DFT results

Task: estimate the PBEsol+DMFT at 600 K result for V$_2$HfCr$_4$Sc$_2$Ba$_4$As$_2$O$_8$ (space group P4/mmm, #123) (double counting: following, bands: pbesol, kelvin: 600).
Answer: magnetic ions' share of the states at the poorer edge of the gap by DMFT, taken as 0 if there is no gap or a wide band sets it 0.00 %

Task: estimate the PBEsol+U+V (U and V by linear response) result for CaMn3Tc4O12 (space group Im-3) (element: Tc).
Answer: band gap by PBEsol+U+V 2.16 eV

Task: estimate the r2SCAN+rVV10 result for CuGe$_2$Sb$_3$ (space group Imm2, #44) (ISPIN = 1).
Answer: volume 27 Å³ per atom

Q: What does r2SCAN+rVV10 give for Mg$_3$O$_2$S (space group Cmcm, #63)?
A: The volume is 13 Å³ per atom.

Task: estimate the r2SCAN meta-GGA result for Mn$_2$Si (space group F$\bar{4}$3m, #216).
Answer: energy of formation 0.0 eV per atom

Q: What does r2SCAN meta-GGA give for Mg$_2$SrGe (space group Pnma, #62)?
A: The volume is 26 Å³ per atom.

Task: estimate the DFT (PBEsol) result for Rh$_2$CoZr (space group P4/mmm, #123).
Answer: bulk modulus 212 GPa

Task: estimate the r2SCAN meta-GGA result for Fe$_4$CaN$_4$ (space group I4/m, #87).
Answer: density 5.28 g/cm³ and cohesive energy 4.81 eV/atom

Q: What does HSE06 hybrid DFT give for Zr4Sb2O13 (space group P1)?
A: The computed band gap is 3.8 eV.

Q: What does r2SCAN meta-GGA give for NiCo$_3$U$_4$ (space group R3, #146) (remark: the magnetic order is undecided)?
A: The net moment is 0.0 μB per atom.

Q: What does r2SCAN meta-GGA give for YMn3GaGe (space group P-6m2)?
A: The largest atomic moment is 3.54 μB, the magnetisation is 0.00 T, the size of the spin polarisation at Fermi level is 0.00 % and the lead of parallel spins over the best other order is -31.3 meV per magnetic atom.

Q: What does the RPA on two polymorphs give for pyroxene-type GaBiO$_3$?
A: The correction by the RPA to the energy above the start is 0.0 meV per atom, the energy above the start by the RPA is 0.0 meV per atom and the lowering by the RPA of the energy above the start is 0.0 meV per atom.

Task: estimate the PBEsol+DMFT at 600 K with a fixed double counting, paramagnetic result for V$_2$NbC$_2$ (space group R$\bar{3}$m, #166).
Answer: paramagnet's gap by DMFT 0.0 eV, mass enhancement by DMFT 1.21, electronic heat capacity coefficient γ by DMFT, per formula unit 7.6 mJ/(mol K²), largest instantaneous local moment along one axis by DMFT 1.77 μB and paramagnet's largest lasting local moment along one axis by DMFT 0.12 μB

Q: What does r2SCAN meta-GGA give for the (100) surface of NaCaNi2Ti8N12 (space group C2/m)?
A: The work function is 4.4 eV.

Q: What does r2SCAN meta-GGA give for RhNiSe$_4$ (space group Pca2$_1$, #29)?
A: The shear modulus is 54 GPa and the Young's modulus is 135 GPa.

Task: estimate the r2SCAN meta-GGA result for Sn$_2$SrO$_5$ (space group P4$_2$/mnm, #136).
Answer: net moment 0.0 μB per atom

Task: estimate the r2SCAN meta-GGA result for Ni$_4$VTa (space group P4/mmm, #123).
Answer: shear modulus 75 GPa and Young's modulus 203 GPa

Q: What does r2SCAN meta-GGA give for Lu4O5 (space group I4cm)?
A: The density is 9.31 g/cm³, the energy above competing phases is 48 meV/atom and the cohesive energy is 7.03 eV/atom.

Task: estimate the r2SCAN meta-GGA result for NbGa$_2$O$_5$ (space group P2$_1$/m, #11).
Answer: energy of formation -2.1 eV per atom

Task: estimate the r2SCAN meta-GGA result for ZrHf$_2$FeN$_5$ (space group C2/m, #12).
Answer: density 8.35 g/cm³, energy above competing phases 29 meV/atom and cohesive energy 6.67 eV/atom

Task: estimate the r2SCAN meta-GGA result for Ga$_2$Sc$_3$ (space group P$\bar{3}$m1, #164).
Answer: bulk modulus 67 GPa

Task: estimate the r2SCAN+rVV10 result for Pd$_3$Nd$_2$Sb$_4$ (space group Pnma, #62).
Answer: energy of formation -0.9 eV per atom

Task: estimate the r2SCAN+U result for Fe$_4$GeO$_8$ (space group R3m, #160).
Answer: shear modulus 18 GPa and Young's modulus 48 GPa

In experiments on Bi2O3 (P21/c), the formation enthalpy is -573.9 kJ/mol, or -1.19 eV/atom.
Task: estimate the r2SCAN meta-GGA result for Bi2O3 (space group P3).
Answer: energy of formation -1.2 eV per atom

Task: estimate the r2SCAN meta-GGA result for Ag$_2$OF (space group Cmcm, #63).
Answer: energy of formation -0.6 eV per atom

Task: estimate the r2SCAN meta-GGA result for RuCu (space group P2/m).
Answer: density 10.88 g/cm³, energy above competing phases 27 meV/atom, cohesive energy 5.07 eV/atom and states at Fermi level 0.57 per eV per atom

Task: estimate the a learned potential, on a structure that the potential relaxed and DFT didn't result for LaSbO4 (space group P21/c).
Answer: volume by a learned potential, on a structure that it relaxed and DFT didn't 14.44 Å³ per atom, formation energy by a learned potential, on a structure that it relaxed and DFT didn't -2.680 eV per atom and energy above rivals by a learned potential, on a structure that it relaxed and DFT didn't -45 meV per atom

Q: What does HSE06 hybrid DFT give for In$_4$Mn$_3$Zn$_2$Bi$_2$Te$_8$ (space group C2, #5)?
A: The computed least direct gap is 1.29 eV.

Task: estimate the r2SCAN+rVV10 result for FeGeTe$_3$ (space group R3m, #160).
Answer: largest atomic moment 2.75 μB, magnetisation 0.00 T, size of the spin polarisation at Fermi level 0.00 % and lead of parallel spins over the best other order -68 meV per magnetic atom

Q: What does r2SCAN+rVV10 give for Sn$_3$O$_2$ (space group P2/m, #10)?
A: The volume is 18 Å³ per atom.

Q: What does r2SCAN meta-GGA give for Sc$_2$SrO$_2$ (space group Pmmn, #59)?
A: The energy of formation is -2.5 eV per atom.

Task: estimate the r2SCAN+rVV10 result for InSbTe (space group Pnma, #62).
Answer: volume 33 Å³ per atom